When CaSi₂CN₂ (#8) is calculated with r2SCAN meta-GGA, the magnetic moment per atom is 0.00 μ_B/atom. We ran r²SCAN+rVV10 on LiCuO₂ (#12) and found that its magnetic moment per atom is 0.00 μ_B/atom. We ran DFT (PBE) on Cs₃GdCl₆ (#14) and found that its magnetic moment per atom is 0.70 μ_B/atom. When Ti7AlH2 (P4/mmm) is calculated with r2SCAN meta-GGA, the magnetic moment per atom is 0.10 μ_B/atom. We ran r2SCAN meta-GGA on MnNi2Pt (I4/mmm) and found that its magnetic moment per atom is 1.40 μ_B/atom. When Cs₅Rb₃Ca₄Cl₁₆ (#26) is calculated with r²SCAN+rVV10, the magnetic moment per atom is 0.00 μ_B/atom. When SrF₂ (strontium fluoride) (#189) is calculated with r²SCAN+rVV10, the magnetic moment per atom is 0.00 μ_B/atom. We ran r2SCAN meta-GGA on BeCl₂ (beryllium chloride) (#220) and found that its magnetic moment per atom is 0.00 μ_B/atom. We ran DFT (PBE) on Th₂N₂Se (#164) and found that its magnetic moment per atom is 0.00 μ_B/atom. We ran r²SCAN+rVV10 on BeSbF₅ (#164) and found that its magnetic moment per atom is 0.00 μ_B/atom. When NaAu2Al2 (I4/mmm) is calculated with r2SCAN meta-GGA, the magnetic moment per atom is 0.00 μ_B/atom. We ran r2SCAN meta-GGA on Na₃Li₄Cu₂Cl₁₁ (#2) and found that its magnetic moment per atom is 0.00 μ_B/atom.